We ran LAK ΔSCF on r2SCAN geometries on a Ga atom (with a share of the trapped electrons; neighbours O at 1.86, 1.87 and 2.00 Å; nearest metal In at 2.77 Å; 1.63 Å from the defect) at an O vacancy (charge 0; the missing O was bonded to 1 In and 1 Ga; nearest metals In at 1.6 Å, Ga at 1.6 Å, In at 3.2 Å, Zn at 3.6 Å and Ga at 3.8 Å) in underdense amorphous InGaZnO₄ of density 4.75 g/cm³ (remark: not checked against measurements; a learned potential made the glass) and found that its E_B(Ga 2p) − ⟨E_B(Ga 2p, defect-free film)⟩ is -0.09 eV.